Simulation summary

## Nb3WIr2Pt6 [Pmm2]
DFT (PBEsol) results
modulus of rigidity (G): 135 GPa
elastic modulus: 351 GPa

## Ra2B2O5 [P2_1/c]
r2SCAN meta-GGA results
modulus of rigidity (G): 17 GPa
elastic modulus: 47 GPa

## Li2Si4O9 [P21/c]
r2SCAN meta-GGA results
modulus of rigidity (G): 40.4 GPa
elastic modulus: 98.8 GPa

## NaCuReCl6 [P21]
r2SCAN+rVV10 results
modulus of rigidity (G): 11 GPa
elastic modulus: 28 GPa

## LiCu5As2Se8 [P-4]
r2SCAN meta-GGA results
modulus of rigidity (G): 24 GPa
elastic modulus: 63 GPa

## Sr10Sb2Te7 [I-4m2]
r2SCAN+rVV10 results
modulus of rigidity (G): 22 GPa
elastic modulus: 55 GPa

## In2GeS4 [Imma]
r2SCAN+rVV10 results
modulus of rigidity (G): 20 GPa
elastic modulus: 56 GPa

## K2PbSnBr2Cl4 [P1]
r2SCAN+rVV10 results
modulus of rigidity (G): 6 GPa
elastic modulus: 16 GPa

## ZnBe2S3 [P3_1]
r2SCAN meta-GGA results
modulus of rigidity (G): 55 GPa
elastic modulus: 137 GPa

## Cs3VTe4 [Pnma]
r2SCAN+rVV10 results
modulus of rigidity (G): 5 GPa
elastic modulus: 14 GPa

## Co2SiP [C2/m]
r2SCAN meta-GGA results
modulus of rigidity (G): 127 GPa
elastic modulus: 316 GPa

## GdIn31O48 [P1]
r2SCAN meta-GGA results
modulus of rigidity (G): 61 GPa
elastic modulus: 161 GPa

## NiPt2Sn3 [P63/mmc]
r2SCAN meta-GGA results
modulus of rigidity (G): 51 GPa
elastic modulus: 135 GPa

## CaY2HfTe6 [C2/m]
r2SCAN meta-GGA results
modulus of rigidity (G): 15 GPa
elastic modulus: 36 GPa

## Lu2VO4(AsO4) [I-4m2]
r2SCAN+rVV10 results
modulus of rigidity (G): 63.8 GPa
elastic modulus: 169 GPa

## Mg3Pd13Si2 [P4/mmm]
DFT (PBEsol) results
modulus of rigidity (G): 53 GPa
elastic modulus: 142 GPa

## ScFe6Sn6 [P6/mmm]
r2SCAN meta-GGA results
modulus of rigidity (G): 65 GPa
elastic modulus: 163 GPa

## Mg4Pd3Sb4 [P-43m]
r2SCAN meta-GGA results
modulus of rigidity (G): 31 GPa
elastic modulus: 81 GPa

## PdPtBi2 [P-3m1]
r2SCAN meta-GGA results
modulus of rigidity (G): 28 GPa
elastic modulus: 76 GPa

## VFeRuAl [F-43m]
r2SCAN meta-GGA results
modulus of rigidity (G): 144 GPa
elastic modulus: 362 GPa

## spinel ZnSc2Se4
r2SCAN meta-GGA results
modulus of rigidity (G): 30 GPa
elastic modulus: 78 GPa

## LaCoSi3 [I4mm]
r2SCAN meta-GGA results
modulus of rigidity (G): 75 GPa
elastic modulus: 187 GPa

## Ta3WSiB4 [Pmmn]
r2SCAN meta-GGA results
modulus of rigidity (G): 212 GPa
elastic modulus: 513 GPa

## NaCa3C16Cl3 [P3m1]
r2SCAN+rVV10 results
modulus of rigidity (G): 56 GPa
elastic modulus: 139 GPa